Computed values

## CH2OH* on O-precovered Rh(111), 11.9 O nm⁻², surface cell area 1.01 nm²
rev-vdW-DF2 results
remark: the layer rearranges into a higher form than its reference, and a lower one may exist
net Bader charge on the adsorbate: 0.19 e
work function change on adsorption: -0.50 eV
highest harmonic wavenumber of the adsorbate: 3489 cm-1

## SiH2I adsorbed on Ni/Si-terminated NiSi(111) precovered with 1.3 iPr-amd per nm², 1.54 nm² cell, iPr-amd: N,N'-diisopropylacetamidinate
rev-vdW-DF2 results
net Bader charge on the adsorbate: -0.23 e
work function change on adsorption: 0.27 eV
highest harmonic wavenumber of the adsorbate: 2214 cm-1

## Hf(NMe2)4 adsorbed on fluorinated rutile SnO2(110), with 4.7 terminal F and 4.7 bridging F per nm², molecular adsorption, coverage 0.78 nm⁻²
r²SCAN+rVV10 results
remark: a lower structure may have been missed; at best metastable, as a reacted form is lower in r2SCAN+rVV10
net Bader charge on the adsorbate: 1.74 e
vacuum level shift on adsorption: -4.15 eV
magnitude of the adsorbate's Hirshfeld spin moment: 1.99 μB

## SiH4 adsorbed on the F-precovered (16.9 nm⁻²), Si-terminated (112) surface of tetragonal MoSi2, surface cell area 1.24 nm²
rev-vdW-DF2 results
remark: the surface itself rearranges; the layer has a lower arrangement that the search missed; may include a further rebuilding of the surface
net Bader charge on the adsorbate: 0.03 e
work function change on adsorption: -0.10 eV
highest harmonic wavenumber of the adsorbate: 2192 cm-1

## atomic H adsorbed on Al-terminated θ-CuAl2(001) precovered with 16.4 H per nm², surface cell area 1.83 nm²
rev-vdW-DF2 results
remark: the surface itself rearranges; may include a further rebuilding of the surface
net Bader charge on the adsorbate: -0.55 e
work function change on adsorption: -0.28 eV
highest harmonic wavenumber of the adsorbate: 1522 cm-1

## EtOH adsorbed on α-cristobalite SiO2(101) with 4.9 OCH3 per nm², coverage 0.61 per nm², intact
r²SCAN+rVV10 results
remark: distant slab atoms move, so it may depend on the cell's size
net Bader charge on the adsorbate: 0.00 e
vacuum level shift on adsorption: 0.28 eV

## RuCl4 adsorbed on the Ru/Si-terminated (110) facet of RuSi with CsCl-type structure at an Si precoverage of 14.4 per nm², surface cell area 0.97 nm²
rev-vdW-DF2 results
net Bader charge on the adsorbate: -1.79 e
work function change on adsorption: 0.89 eV
highest harmonic wavenumber of the adsorbate: 314 cm-1

## Al/Ru-terminated RuAl(110) with adsorbed RuO(OH)
rev-vdW-DF2 results
net Bader charge on the adsorbate: -1.87 e
work function change on adsorption (one adsorbate per 1.01 nm²): -0.27 eV
highest harmonic wavenumber of the adsorbate: 3633 cm-1

## Ni(dmap)2 adsorbed on Al/Ni-terminated NiAl(110) precovered with 4.9 Al(CH3) per nm², 1.64 nm² cell, dmap: 1-dimethylamino-2-propoxide
rev-vdW-DF2 results
remark: the layer rearranges into a higher form than its reference, and a lower one may exist; an adsorbed state may be short-lived
net Bader charge on the adsorbate: -0.19 e
work function change on adsorption: -0.48 eV
highest harmonic wavenumber of the adsorbate: 3072 cm-1

## SF6 on clean GaAs(110), molecular adsorption, coverage 0.74 nm⁻²
r²SCAN+rVV10 results
remark: at best metastable, as a reacted form is lower in r2SCAN+rVV10
net Bader charge on the adsorbate: -0.05 e
vacuum level shift on adsorption: -0.14 eV

## CO adsorbed on Ni-terminated δ-Ni2Si(100) (axes b < a < c) precovered with 5.7 CO per nm², 1.05 nm² cell
rev-vdW-DF2 results
net Bader charge on the adsorbate: -0.16 e
work function change on adsorption: 0.03 eV
highest harmonic wavenumber of the adsorbate: 2014 cm-1

## SiH3SiH2SiH2 adsorbed on Si-terminated TaSi2(10-12) precovered with 7.9 CH3 per nm², 1.53 nm² cell
rev-vdW-DF2 results
remark: the surface itself rearranges; the layer rearranges into a higher form than its reference, and a lower one may exist; the layer has a lower arrangement that the search missed
net Bader charge on the adsorbate: -0.33 e
work function change on adsorption: -0.03 eV
highest harmonic wavenumber of the adsorbate: 2156 cm-1

## MoH2(NH3)Cp2 adsorbed on Mo/N-terminated β-Mo2N(001)
rev-vdW-DF2 results
remark: an adsorbate's ring lies on the surface, and has nearly left its metal
net Bader charge on the adsorbate: -1.89 e
work function change on adsorption (one adsorbate per 1.62 nm²): -1.16 eV
highest harmonic wavenumber of the adsorbate: 3436 cm-1

## atomic H on Co–Si-terminated CoSi(100) in the presence of 3.4 adsorbed CO per nm², surface cell area 1.17 nm²
rev-vdW-DF2 results
net Bader charge on the adsorbate: -0.48 e
work function change on adsorption: 0.03 eV
highest harmonic wavenumber of the adsorbate: 1358 cm-1

## COOH adsorbed on the MeCp-precovered Ru(0001) surface (1.9 MeCp/nm²), surface cell area 1.59 nm²
rev-vdW-DF2 results
net Bader charge on the adsorbate: -0.50 e
work function change on adsorption: 0.11 eV
highest harmonic wavenumber of the adsorbate: 3476 cm-1

## H2O adsorbed on the MeCp-precovered Ir(111) surface (1.9 MeCp/nm²), surface cell area 1.61 nm²
rev-vdW-DF2 results
net Bader charge on the adsorbate: -0.06 e
work function change on adsorption: 0.27 eV
highest harmonic wavenumber of the adsorbate: 3630 cm-1